First-principles data

| Crystal | Space group | Case | Functional | Remark | Result |
|---|---|---|---|---|---|
| intermediate in the aqueous oxidation of the Si-H bond of Si(OSiH3)3-H (a cluster model of silicon's native oxide) by H2SO5 | - | 3 further explicit waters, etchant at 1 mol/L, its parts already together, multistep oxidation; at this point: adduct | ωB97M-V/SMD//B3LYP-D4 | - | bond order (Wiberg) of the Si–H linkage to the departing fragment 0.84; intrinsic atomic orbital partial charge on the central silicon atom 1.63 e; IAO charge q(H) of the leaving atom -0.20 e |
| reaction of 5 MoOCl₄(g) with 32 SiHCl₃(g) to give Mo₅Si₃(s), 29 SiCl₄(g), 11 H₂(g) and 5 H₂O(g) | - | - | ωB97M(2) with measured sublimation enthalpies and rev-vdW-DF2's formation energy of the solid | the same calculation in ωB97M-V missed its lab check | heat of reaction at 298 K (ΔH) -20.17 eV |
| decomposition of surface-bound NH₃ to surface-bound NH₂ and H on Ru(0001) with 6.9 coadsorbed CH₃ per nm² | - | surface cell area 1.02 nm² | r2SCAN+rVV10//rev-vdW-DF2 | the same calculation in rev-vdW-DF2 missed its lab check on clean surfaces' barriers | barrier height from the adsorbed reactant to the transition state 1.23 eV; activation barrier for the back reaction starting from separately adsorbed products 1.06 eV; energy of the activated complex relative to the reactant in the gas phase 0.31 eV; change in transition-state energy from the clean surface, with both energies relative to the gas 0.38 eV |
| alpha-Al2O3 | R-3c | Ir on Al's site, charge +2, spin 1, about C1 symmetry, nucleus: O with 3 Al at 1.93 to 2.11 Å and 1 Ir at 1.94 Å, 1.94 Å from the atom with the most spin | r2SCAN on HSE06 geometries | in a test radical the isotropic part was over 25% off the all-electron value | isotropic hyperfine interaction with the oxygen-17 nucleus -7.00 MHz; A_dip(¹⁷O) (A∥ = A_iso + 2A_dip) 4.69 MHz |
| ditantalum carbide | P3̄m1 | V_Ta–B complex, B coordination: 1 C + 4 Ta, vacancy E_f included, B ref.: B₂H₆ with H₂ evolved, Ta ref.: pure element | r2SCAN+rVV10 on rescaled r2SCAN geometries | not checked against measurements | solution energy E_sol excluding zero-point energy 4.44 eV; impurity solution energy after r2SCAN zero-point correction 4.08 eV |
| interstitial O near the interface of amorphous Al2O3 on amorphous InGaZn4O7 | - | 6.4 Å into the amorphous InGaZn4O7 from interface 2, bonded to 3 In at charge 0, bonded to 3 In at charge -2 | HISS | one site in one model; a metastable level in HSE06; the glass itself may hold the carrier; the defect moves or rebonds away from this site; its depth differs with its charge; the same calculation in HSE06 missed its lab check | thermodynamic charge-state transition energy (0/-1) measured from the valence band top of amorphous InGaZn₄O₇ 2.90 eV |
| elemental silicon | - | Au(Si)-Mnᵢ complex, charge +1, spin 3/2, about C3v symmetry, nucleus: Si with 4 Si at 2.34 to 2.42 Å and 1 Mn at 2.51 Å, 2.51 Å from the atom with the most spin, mean of 3 alike | PBEsol on HSE06 geometries | may be spin-contaminated; sensitive to the k-mesh | Voronoi atomic spin population ρ 0.084 electrons |
| reaction producing GaCl₃(H₂O) plus Ga(OH)₃(H₂O) from Ga(OH)₂(OGaCl₂(H₂O))(H₂O) and HCl in aqueous medium | - | in pure water, 1 M undissociated molecules, continuum solvation only | PBE0-D3(BJ)/SMD//B3LYP-D4 | checked against only a few measurements | reaction Gibbs energy ΔrG at 25 °C -17.5 kJ/mol |
| freestanding 10-cation-layer (010) slab cleaved from bulk C2/m β-Ga₂O₃ | - | top and bottom surfaces each with 3 NH₃ added per 69 Å², Miller indices of the 12.2 × 3.0 × 5.8 Å cell | r2SCAN+rVV10 | not checked against measurements | vertical distance from cation layer 1 to cation layer 2, counted from the surface and averaged over the upper and lower faces 1.385 angstrom; vertical distance from cation layer 2 to cation layer 3, counted from the surface and averaged over the upper and lower faces 1.602 angstrom; vertical distance from cation layer 3 to cation layer 4, counted from the surface and averaged over the upper and lower faces 1.493 angstrom; vertical distance from cation layer 4 to cation layer 5, counted from the surface and averaged over the upper and lower faces 1.538 angstrom; vertical distance from cation layer 5 to cation layer 6, counted from the surface and averaged over the upper and lower faces 1.507 angstrom |
| (001)-oriented monoclinic HfO₂ on amorphous SiO₂ | - | Hf atom (bonded to 5 O at 1.92 to 2.18 Å; 3.6 Å from the defect's centre; 1.2 Å into the monoclinic HfO2 from the interface) at an O vacancy (charge +2; 3.4 Å into the monoclinic HfO2 from the interface) in a stack | r2SCAN ΔSCF on HSE06 geometries | atoms' shifts narrowly missed their lab check; one small model of the interface; atoms move off their sites; the defect has rebonded away from its first site; the frozen core made Hf's shifts 21% too large in test molecules | Hf 4f XPS chemical shift from the mean line inside the monoclinic HfO₂ layer of the defect-free stack 1.08 eV |
| gas-phase SiH₂(CH₃)(N(CH₃)₂) + H₂ ⟶ SiH₃N(CH₃)₂ + CH₄ | - | - | PW6B95-D3(BJ)//ωB97X-D3(BJ) | the same calculation in ωB97M-V missed its lab check on activation energies | ΔH‡ (298 K, singlet path, vs. separated reactants) 263.9 kJ/mol |
| Ni6 adsorbed on clean wurtzite ZnO(101̄0) | - | lowest-lying isomer found, unreacted with the support | rev-vdW-DF2 | the same calculation in r2SCAN+rVV10 missed its lab check; the program warned about an electronic state | Eb/n relative to isolated gas-phase atoms (positive = bound) 3.50 eV |
| HfB2 | P6/mmm | Al on Hf's site | optB86b-vdW on r2SCAN geometries | not checked against measurements; may not be converged with the cell's size | dissolution energy of Al with elemental bulk Al and Hf as reference states 3.54 eV |
| Ga-Zn-O in the amorphous phase (Ga:Zn at. ratio 1:2) | - | O atom (bonded to 1 Ga and 2 Zn at 1.81 to 1.98 Å) (the higher in coupling of 2 such), pristine, quenched model 4 | LAK on r2SCAN geometries | such values missed their lab check; a learned potential made the glass | ¹⁷O QCC (C_Q) 4.75 MHz |
| baddeleyite (zirconium oxide) | - | As(O) defect, 3-fold Zr-coordinated O site, mean distance 2.09 Å, total magnetic moment 1 μB for q = 0 and 0 μB for q = -1 | HSE06 + one-dimensional multiphonon theory | it has rearranged away from the named sites; one charge is never the lowest (negative U); such values missed their lab check badly, and real capture can be far faster | electron capture cross-section σn at 300 K via direct multiphonon emission, defect charge q = 0 before capture 1.1e-17 cm²; electron capture cross-section σn at 150 K via direct multiphonon emission, defect charge q = 0 before capture 4.5e-18 cm²; electron capture cross-section σn at 450 K via direct multiphonon emission, defect charge q = 0 before capture 3e-17 cm²; Cn (300 K, direct multiphonon capture, defect charge q = 0 before capture) 7.5e-11 cm³/s; activation energy of the electron capture cross-section near 300 K, charge state 0 0.05 eV |
| Ge(111), with one F on each top Ge atom | - | etch step H(g) → H (on the site's neighbour Ge), with the surface's Ge-Ge parted (the first reaction of H• near the Ge-Ge back bond of (*Ge)3GeF), 1.25 nm² cell | HSE06-D3(BJ)//r2SCAN+rVV10 | a structure isn't fully relaxed; its k-points omit Γ, so the gap may be too wide | theoretical electronic band gap of the thin slab prior to the step, with surface states included 1.72 eV; slab HOMO energy vs. vacuum before the reaction step -7.72 eV; slab conduction band minimum (CBM) including surface states, relative to vacuum, before reaction -6.00 eV |
| rutile titania | P4₂/mnm | Ta(Ti) defect, charge 0, spin 1/2, about C2v symmetry, nucleus: Ti with 6 O at 2.00 to 2.03 Å, with the most spin | HSE06 hybrid DFT | hardly checked against measurements for such a metal; the defect's images may have set the spin's place; much of the isotropic part may be the PAW potential's error; the orbital term is left out, and may be large | isotropic HFCC of titanium-47 28.8 MHz |
| β-Si₃N₄(0001) with surface densities of 6.0 nm⁻² for NH₂ and 6.0 nm⁻² for NH | - | gain peak (mostly the N-H stretch of hydrogen-bonded NH bonded to two B and Si) in the infrared difference spectrum (after less before, reacting groups only, field normal to the surface, 20 cm-1 line width) of the step N-H* + B2H6 → N-B2H5* + H2, cell area 1.5 nm² | r2SCAN+rVV10 | such values missed their lab check in r2SCAN+rVV10; the product may have lower forms | ω_harm 3143 cm^-1 |
| In-Zn-O in the amorphous phase (In:Zn at. ratio 2:1) | - | O vacancy holding two H (charge 0) | r2SCAN meta-GGA | not checked against measurements; a learned potential made the glass; with the core hole its sign may differ; some sites aren't minima in HSE06; some sites include a lasting rearrangement of the glass | mean of 8 per-site averages of the initial-state O 1s XPS binding energy shift for oxygen within 4 Å of the defect, with respect to the same atoms in its absence 0.00 eV; O 1s core-level shift ΔEB in the initial-state approximation, averaged over all O within 4 Å of the defect and referenced to those atoms without the defect (lowest value among 8 sites) -0.11 eV; initial-state O 1s core-electron binding energy shift (ΔCEBE) from the same atoms in the defect-free host, averaged over O within 4 Å of the defect, maximum of 8 sites sampled 0.24 eV; scatter (1σ) of the initial-state O 1s binding-energy shift among 8 sites, each averaged over the O within 4 Å of the defect, relative to the same atoms without it 0.11 eV |
| BaZrO₃ (perovskite, 8 f.u. cell, 6 Hf in place of Zr) | - | one SQS supercell relaxed to zero stress, P4/mmm symmetry, apc ≤ bpc ≤ cpc, monodomain, fixed-strain response at T = 0 K | r2SCAN+rVV10 with PBEsol's Born charges and ε∞ | not checked against measurements | effective k value along c over ±1 MV/cm 38.1; P_ind along c (E = 1 MV/cm) 3.29 μC/cm²; stored energy density ∫E dP from 0 to 1 MV/cm along c 1.66 J/cm³ |
| oxidation of Si(GeH₃)(SiH₃)₂-H (a cluster analogue of SiGe) at its Si-H bond by ethaneperoxoic acid in aqueous media | - | 3 extra explicit waters, c(etchant) = 1 mol/L, oxidation in one step | PBE0-D3(BJ)/SMD//B3LYP-D4 | this method missed its lab check; the change with temperature is unreliable; another saddle is lower in this method | log10 of the pseudo-first-order Eyring rate constant per bond in s⁻¹ at 80 °C and 1 mol/L etchant -7.2 |
| interstitial Zn in amorphous Zn₂SiO₄ | - | net charge +2, Fermi energy at midgap, cell average over ground-state sites | HSE06 on r2SCAN geometries | not checked against measurements; a learned potential made the glass | incorporation energy relative to an isolated Zn atom -2.73 eV |
| bare monoclinic HfO2(001) | - | surface Hf atom (bonded to 5 O, and to F of the adsorbate; 0.8 Å below the adsorbate-free surface's top heavy atom) beside reacted F2 (split into 2 × F (on Hf)), coverage 0.95 per nm² | r2SCAN+rVV10 | the surface is metastable, as it has a lower form; other products may be lower | shortest Hf-O bond distance 1.95 angstrom; maximum Hf–O bond length 2.25 angstrom; surface–adsorbate Hf–F bond length 1.94 angstrom |
| a free-standing (0001) film of 3 cation layers cut from wurtzite (P63mc) GaN | - | 2×2 cell, with 3 × (OH⁻ added on the positive face and H⁺ added on the negative face) per 35 Å² cell | one-shot HSE06 on r2SCAN+rVV10 orbitals and geometries | this method missed its lab check; sensitive to the arrangement of H; the k-mesh can miss a band edge | bulk-referenced ionization potential of the positively polarized surface 5.50 eV |